Computed values

DFT (LDA) predicts that TaNbC2 (R-3m) (-1.5% biaxial strain in the (0001) plane) has a lattice parameter along the a axis of 3.083 Å, a unit-cell edge length c of 15.53 Å, a density of 11.61 g/cc, an average nearest-neighbor distance of 2.196 Å, a distance from tantalum to the closest atom in its first coordination shell of 2.192 Å and a longest Ta bond length in the first coordination shell of 2.192 Å.